Calculated properties

Formula, System, Method, Remark, Transition level above valence band of Al0.25Ga0.75N (0/-1) [eV]
H_i at the Si₃N₄/Al₀.₂₅Ga₀.₇₅N interface for both polarities of Al₀.₂₅Ga₀.₇₅N, "0.1 Å deep in a-Si₃N₄ from interface 2 with the (000-1) N face of Al₀.₂₅Ga₀.₇₅N, coordination 1 N (q = +1), 1 Si (q = -1)", HISS, "one site in one model; a metastable level in HSE06; includes a wider rearrangement of the stack; the H stays a proton, with its electrons on the stack's own atoms; its depth differs with its charge; the same calculation in HSE06 missed its lab check", 2.25